Simulation summary

GeSi5P7N in Pm was studied in PET-OMat-S (machine-learned potential), where its formation energy equals -0.21 eV/atom.
Within GGA-PBE, W3Fe3Ge2 in Pmmm is found to have a formation energy of 0.17 eV/atom.
AlRu$_{2}$Ta in P4/mmm was studied in GGA-PBE, where its formation energy equals -0.66 eV/atom.
Within PBE+D3(BJ), PtSnS$_{2}$Se$_{2}$ in C2/m is found to have a formation energy of -0.46 eV/atom.
Within rSCAN, TiAl$_{2}$MgN$_{4}$ in P$\bar{6}$m2 (remark: doubtful: it includes the strain energy of another functional's geometry) is found to have a formation energy of -1.29 eV/atom.
CuSn4 in Ccce was studied in r²SCAN, where its formation energy equals 0.13 eV/atom.
cubic spinel zinc indate was studied in WC, where its formation energy equals -1.57 eV/atom.
WCrO6 in Imma was studied in GGA-PBEsol, where its formation energy equals -1.79 eV/atom.
Within PET-OMat-S (machine-learned potential), CrCo2Al in Fm-3m is found to have a formation energy of -0.25 eV/atom.
Within PET-OMat-S (machine-learned potential), C40 tantalum disilicide is found to have a formation energy of -0.47 eV/atom. Experimentally, it has a formation enthalpy of -27.9 kcal/mol (298 K).
AlGaO$_{3}$ in Pmn2$_{1}$ was studied in MACE-MPA-0 (machine-learned potential), where its formation energy equals -2.52 eV/atom.
Within GGA-PBE, ZrHfCo$_{4}$Si$_{4}$ in Cmmm is found to have a formation energy of -0.76 eV/atom.
Within r2SCAN+rVV10, Ti3CN2 in I4/mmm (remark: doubtful: it includes the strain energy of another functional's geometry) is found to have a formation energy of -1.74 eV/atom.
Within GGA-PBE, HfZr in P-6m2 is found to have a formation energy of 0.00 eV/atom.
Mo2As2O in R-3m was studied in GGA-PBEsol, where its formation energy equals -0.18 eV/atom.
Within r²SCAN, Al$_{2}$BiTiO$_{6}$ in R3 (remark: doubtful: it includes the strain energy of another functional's geometry) is found to have a formation energy of -2.66 eV/atom.
Within GGA-PBEsol, BiTlCl$_{4}$ in Cmmm is found to have a formation energy of -1.00 eV/atom.
Cs$_{3}$P$_{2}$BrCl$_{8}$ in C2/m was studied in GGA-PBEsol, where its formation energy equals -1.30 eV/atom.
Sn$_{4}$As$_{3}$ in R$\bar{3}$m was studied in r²SCAN (remark: doubtful: it includes the strain energy of another functional's geometry), where its formation energy equals -0.05 eV/atom.
Within rVV10, a free-standing 2D crystal of Mg1 Si1 Te3 in R3m, no. 160 (1-layer slab) is found to have a formation energy of -0.09 eV/atom.
PdCuAgCo in P3m1 was studied in GGA-PBEsol, where its formation energy equals 0.28 eV/atom.
GaAl2As3 in Imm2 was studied in PBE+D3(BJ) (remark: doubtful: it includes the strain energy of another functional's geometry), where its formation energy equals -0.37 eV/atom.
SnHf$_{2}$SiO$_{8}$ in Pmm2 was studied in RPBE (remark: doubtful: it includes the strain energy of another functional's geometry), where its formation energy equals -2.58 eV/atom.
Within GGA-PBE, Al$_{2}$CS in R$\bar{3}$m is found to have a formation energy of -0.39 eV/atom.